First-principles data

We ran RPA@r2SCAN on Al₂Cr₃NbC₂ (space group P3m1) and found that its formation energy is -0.26 eV/atom.
We ran PBEsol on MoBaPO₆ (space group P312) and found that its formation energy is -2.36 eV/atom.
When In₃Rh₂Ti₃ (space group P-62m) is calculated with TM, the formation energy is -0.52 eV/atom.
When CuSnBi (space group R-3m) is calculated with r2SCAN+D3(BJ), the formation energy is 0.13 eV/atom.
We ran LDA on ordered Mg₀.₅Cd₀.₅ (space group R-3m) and found that its formation energy is -0.07 eV/atom. When CdMg (Pmma) is measured, the formation enthalpy is -16.7 kJ/mol (298 K).
We ran PBEsol on Sr3RuS6 (space group R-3c) and found that its formation energy is -1.16 eV/atom.
When Cd5SnS5Se (space group Cm) is calculated with r²SCAN, the formation energy is -0.68 eV/atom.
When CaSrNI (space group P-6m2) is calculated with HSE06, the formation energy is -1.22 eV/atom.
We ran PET-MAD-S 1.6 (machine-learned potential) on La₃AsS (space group P2₁/m) and found that its formation energy is -1.63 eV/atom.
When C₄H₁₂CdI₂N₄Se₄ (space group Fdd2) is calculated with rVV10, the formation energy is -0.16 eV/atom.
When Lu2NBi (space group P4/nmm) is calculated with LDA (remark: doubtful: it includes the strain energy of another functional's geometry), the formation energy is -1.40 eV/atom.
When Mn2Rh3As (space group P-3m1) is calculated with vdW-DF-C09, the formation energy is -0.16 eV/atom.
We ran r²SCAN on Ta₂HfN (space group Cmc2₁) and found that its formation energy is -0.83 eV/atom.
When P₈S₉ (space group R-3m) is calculated with PET-MAD-S 1.6 (machine-learned potential) (remark: doubtful: it includes the strain energy of another functional's geometry), the formation energy is 0.07 eV/atom.
We ran PBEsol on Pd₅V (space group Cmmm) and found that its formation energy is -0.22 eV/atom.
We ran PBEsol on SnZnMg₂Se₄ (space group Pmm2) and found that its formation energy is -0.78 eV/atom.
We ran r²SCAN on Co5Ni3Fe2 (space group Amm2) (remark: doubtful: it includes the strain energy of another functional's geometry) and found that its formation energy is 0.01 eV/atom.
We ran OFR2 on TiTaN (space group P4/nmm) and found that its formation energy is -0.92 eV/atom.
When CuRb₂Po₂ (space group Ibam) is calculated with optB88-vdW, the formation energy is -0.57 eV/atom.
When Mo₃S₄Te₂ (space group P-3m1) is calculated with optB88-vdW (remark: doubtful: it includes the strain energy of another functional's geometry), the formation energy is -0.63 eV/atom.
We ran SevenNet-0 (machine-learned potential) on Y2CrNiGe4 (space group Amm2) (remark: not the ground state) and found that its formation energy is -0.58 eV/atom.
We ran vdW-DF-C09 on ordered Mo₀.₅W₀.₅Pt₂ (space group C2/m) (remark: doubtful: it includes the strain energy of another functional's geometry) and found that its formation energy is -0.38 eV/atom.
When SnW₃Nb₂ (space group Cmmm) is calculated with PET-OMat-S (machine-learned potential), the formation energy is 0.21 eV/atom.
We ran r²SCAN on Cu₄RuTa (space group F-43m) and found that its formation energy is -0.03 eV/atom.